Simulation summary

r²SCAN run on Ca2Pd4Ge3 (Cmce), (021) surface plane finished: work function = 3.27 eV
r²SCAN run on Sc3Ag4Al4 (Immm), (001) surface plane finished: work function = 3.53 eV
r²SCAN run on WSi (P4/nmm), (101) surface plane finished: work function = 4.83 eV
r2SCAN+rVV10 run on Th2Cu2Sn (P4/mbm), (201) surface plane finished: work function = 3.47 eV
r²SCAN run on Nb3O (R-3c), (11-23) surface plane finished: work function = 4.13 eV
r²SCAN run on Rh2CuZn3 (Cmmm), (010) surface finished: work function = 4.76 eV
r²SCAN run on Mn3FeAl4 (P4/mmm), (104) surface plane finished: work function = 4.61 eV
r²SCAN run on TiVW2 (Fm-3m), (110) surface plane finished: work function = 4.79 eV
r²SCAN run on W4MoO12 (C2/m), (11-2) surface plane finished: work function = 5.37 eV
r²SCAN run on PdGa2 (Fm-3m), (311) surface plane finished: work function = 4.22 eV
r²SCAN run on triclinic Mn4Al11, (10-1) surface plane finished: work function = 4.25 eV
r2SCAN+rVV10 run on TaNiTe2 (Pmna), (010) surface plane, spin polarization neglected finished: work function = 4.40 eV
r²SCAN run on Cu2ZrSn (P63/mmc), (11-21) surface plane finished: work function = 4.28 eV
r²SCAN run on Zr3Co2Zn (P4/mmm), (103) surface plane finished: work function = 3.87 eV
r²SCAN run on Ti2Co3Pt3 (Pmmm), (112) surface finished: work function = 4.81 eV
r²SCAN run on γ′-trinickel aluminide (Pm-3m), (110) surface plane finished: work function = 4.31 eV
r²SCAN run on Hf2Mn3Ge (P63/mmc), (11-20) surface plane finished: work function = 4.12 eV
PBEsol run on A15 Ti3Ir, (221) surface plane finished: work function = 3.72 eV
r²SCAN run on Zr5Ga2C3 (R-3m), (01-12) surface plane finished: work function = 3.36 eV
r²SCAN run on Mn4Co3 (R-3), (01-12) surface plane finished: work function = 4.05 eV
r²SCAN run on Sr2ZnGeSi2 (P63/mmc), (10-13) surface finished: work function = 3.45 eV
r²SCAN run on Y3ZnIn2 (P-3m1), (10-10) surface plane finished: work function = 3.39 eV
r²SCAN run on Gd2Ni2Al (Immm), (011) surface finished: work function = 2.79 eV
r²SCAN run on YHf2N3 (P-3m1), (10-12) surface plane finished: work function = 1.77 eV